First-principles data

Crystal & Symmetry & Functional & Remark & Formation energy [eV/atom] \\
\hline
V3S2 & R32, #155 & PET-OMat-S (machine-learned potential) & - & -0.5 \\
ScCdGe & P6_3mc, #186 & optB86b-vdW & doubtful: it includes the strain energy of another functional's geometry & -0.4 \\
Ni3Hf2S2 & R-3m, #166 & PET-OMat-S (machine-learned potential) & - & -0.6 \\
MgZnO2 & R3m, #160 & LAK & - & -2.4 \\
TaVN2 & P-6m2, #187 & r²SCAN & - & -1.3 \\
WRuCuAl5 & P4/mmm, #123 & r²SCAN & - & -0.3 \\
Ru2GeSi & P4/mmm, #123 & r²SCAN & - & -0.4 \\
MgBe2P2 & P-3m1 & r²SCAN & - & -0.6 \\